First-principles data

According to r2SCAN+rVV10, Ru (0001) deposited on YVO4 (110) (zircon type) has an interface distance d_int of 1.83 Å.
According to r2SCAN+rVV10, Ni (111) deposited on CaMoO4 (001) (scheelite type) has an interface distance d_int of 1.53 Å.
According to r2SCAN+rVV10, Cu (111) deposited on TiO2 (101) (rutile structure) has an interface distance d_int of 1.90 Å.
According to r2SCAN+rVV10, Rh (111) deposited on Ga2O3 (010) (β-gallia structure) has an interface distance d_int of 1.87 Å.
According to r2SCAN+rVV10, Pt(111) on YAlO3(001) (orthorhombic perovskite structure) has an interface distance d_int of 1.95 Å.
At the r2SCAN+rVV10 level, Ir(111) on HfO2(−111) (baddeleyite structure) shows an interface distance d_int of 1.91 Å.
According to r2SCAN+rVV10, Cu (001) deposited on HfO2 (−111) (baddeleyite structure) has an interface distance d_int of 1.62 Å.
At the r2SCAN+rVV10 level, Pt (001) deposited on SrHfO3 (001) (orthorhombic perovskite type) shows an interface distance d_int of 1.95 Å.
At the r2SCAN+rVV10 level, Pb (001) deposited on TiO2-terminated BaTiO3 (001) (cubic perovskite type) shows an interface distance d_int of 2.68 Å.
According to r2SCAN+rVV10, Ru (0001) deposited on La-terminated La2SiO5 (010) (X1 oxyorthosilicate type) has an interface distance d_int of 1.76 Å.
According to r2SCAN+rVV10, Ce (001) deposited on ZrO2-terminated BaZrO3 (001) (cubic perovskite type) has an interface distance d_int of 2.09 Å.
At the r2SCAN+rVV10 level, Pb(001) on LaScO3(001) (orthorhombic perovskite structure) shows an interface distance d_int of 2.54 Å.
At the r2SCAN+rVV10 level, Au (001) deposited on Al2O3 (01−12) (corundum structure) shows an interface distance d_int of 2.29 Å.
At the r2SCAN+rVV10 level, Pt(111) on SrMoO4(001) (scheelite structure) shows an interface distance d_int of 2.17 Å.
At the r2SCAN+rVV10 level, W (110) deposited on Sc2Si2O7 (110) (thortveitite type) shows an interface distance d_int of 2.07 Å.
According to r2SCAN+rVV10, CoAl (110) deposited on LiCl (001) (rock salt type) has an interface distance d_int of 2.65 Å.
At the r2SCAN+rVV10 level, Nb (110) deposited on ZrO2 (001) (tetragonal zirconia structure) shows an interface distance d_int of 1.40 Å.
At the r2SCAN+rVV10 level, Ru (0001) deposited on SnO2-terminated BaSnO3 (001) (cubic perovskite type) shows an interface distance d_int of 2.20 Å.
At the r2SCAN+rVV10 level, Ta(110) on YF3(010) (β-YF3 structure) shows an interface distance d_int of 2.27 Å.
At the r2SCAN+rVV10 level, Pt(111) on SnO2(100) (rutile structure) shows an interface distance d_int of 1.85 Å.
According to r2SCAN+rVV10, Ag(001) on SiO2(0001) (quartz structure) has an interface distance d_int of 3.03 Å.
At the r2SCAN+rVV10 level, Ru (0001) deposited on ZrO2 (210) (polar orthorhombic hafnia structure) shows an interface distance d_int of 1.80 Å.
According to r2SCAN+rVV10, Au (111) deposited on LiNbO3 (11−20) (lithium niobate type) has an interface distance d_int of 2.31 Å.
According to r2SCAN+rVV10, Bi (0001) deposited on TiO2 (101) (anatase structure) has an interface distance d_int of 2.43 Å.